[SevenNet-0 (machine-learned potential)] Sr₃Hf₂NbO₉ [P3̄m1, no. 164] (remark: without LO-TO splitting): maximum zone-center phonon frequency (no LO-TO splitting) = 759 1/cm
[CHGNet 0.3.0 (machine-learned potential)] RuSi2 [Fm-3m] (remark: without LO-TO splitting): maximum zone-center phonon frequency (no LO-TO splitting) = 126 1/cm
[PET-OMat-S (machine-learned potential)] BaGa₂SnO₆ [R32, no. 155] (remark: without LO-TO splitting): maximum zone-center phonon frequency (no LO-TO splitting) = 696 1/cm
[PET-OMat-S (machine-learned potential)] InPS₃ [Immm, no. 71] (remark: without LO-TO splitting): maximum zone-center phonon frequency (no LO-TO splitting) = 618 1/cm
[PBE] TiNbRu₂ [Fm3̄m, no. 225], at 10 GPa (remark: without LO-TO splitting): maximum zone-center phonon frequency (no LO-TO splitting) = 237 1/cm
[LDA] ordered Sn₀.₅Si₀.₅C [P3m1, no. 156] (remark: without LO-TO splitting): maximum zone-center phonon frequency (no LO-TO splitting) = 853 1/cm
[MACE-MPA-0 (machine-learned potential)] rock-salt titanium carbide, uniaxial [001] strain of +1% (remark: without LO-TO splitting): maximum zone-center phonon frequency (no LO-TO splitting) = 462 1/cm
[GFN1-xTB (tight binding)] In₃P₂As [Imm2, no. 44] (remark: without LO-TO splitting): maximum zone-center phonon frequency (no LO-TO splitting) = 340 1/cm